Q: What does r2SCAN give for Ni₃W [P6₃/mmc]?
A: The calculated density is 12.82 g/cm3, the mean distance to the closest neighbouring atom is 2.513 angstrom, the cell length a is 5.040 angstrom, the length of lattice vector c is 4.238 angstrom and the average Ni-site bond length (12 nearest neighbors) is 2.546 angstrom.

Q: What does r2SCAN give for Ir₂MgO₆ [P-42₁m]?
A: The calculated density is 8.664 g/cm3, the mean distance to the closest neighbouring atom is 1.932 angstrom, the cell length a is 4.538 angstrom and the length of lattice vector c is 9.397 angstrom.

Task: estimate the PBEsol result for HfNbAg [I4mm].
Answer: calculated density 11.46 g/cm3, mean distance to the closest neighbouring atom 2.887 angstrom, cell length a 2.887 angstrom, length of lattice vector c 13.19 angstrom and average Nb-site bond length (12 nearest neighbors) 2.951 angstrom

Task: estimate the r2SCAN result for La2V2Si3 [C2/m].
Answer: calculated density 4.843 g/cm3, mean distance to the closest neighbouring atom 2.600 angstrom, cell length a 10.42 angstrom, lattice constant b 4.324 angstrom, length of lattice vector c 7.774 angstrom and β (conventional cell) 114.8 °

Task: estimate the r²SCAN+D3(BJ) result for NbSn₂TiSe₈ [P3m1].
Answer: calculated density 5.786 g/cm3, mean distance to the closest neighbouring atom 2.640 angstrom, cell length a 3.682 angstrom, length of lattice vector c 24.69 angstrom and average Se-site bond length (3 nearest neighbors) 2.641 angstrom

Task: estimate the r2SCAN result for SnPdTi₆ [P3].
Answer: calculated density 6.289 g/cm3, mean distance to the closest neighbouring atom 2.619 angstrom, cell length a 7.269 angstrom and length of lattice vector c 8.868 angstrom

Task: estimate the r2SCAN result for Al₅NbTi₆ [Cmmm].
Answer: calculated density 4.375 g/cm3, mean distance to the closest neighbouring atom 2.720 angstrom, cell length a 4.522 angstrom, lattice constant b 13.63 angstrom, length of lattice vector c 6.342 angstrom and average Nb-site bond length (14 nearest neighbors) 2.926 angstrom

Task: estimate the PBEsol result for Ni₄CoFe₂ [Imm2].
Answer: calculated density 9.053 g/cm3, mean distance to the closest neighbouring atom 2.452 angstrom, cell length a 2.453 angstrom, lattice constant b 3.499 angstrom, length of lattice vector c 17.33 angstrom and average Co-site bond length (12 nearest neighbors) 2.463 angstrom